| compound | space group | method | remark | enthalpy of formation [eV/atom] |
|---|---|---|---|---|
| titanium molybdenum germanide (Ti2MoGe6) | C222 | DFT-PBEsol | - | -0.44 |
| intermetallic V12AlSn3 | Fm-3 | DFT-r2SCAN | - | -0.13 |
| MgZnTe2 | I-42d | DFT-HSE06 | - | -0.82 |
| intermetallic TiMnRuAl | F-43m | WC | doubtful: it includes the strain energy of another functional's geometry | -0.53 |
| CoCuSn4 | P4/mmm | DFT-r2SCAN | - | 0.06 |
| TiInAg2CuSe4 | P-42m | rMS-RPBEl | - | -0.42 |
| Cu4C4N4TeSeS2 | Cm | rev-vdW-DF2 | doubtful: it includes the strain energy of another functional's geometry | 0.26 |
| KGeF2Cl | P21/m | DFT-HSE06 | - | -2.15 |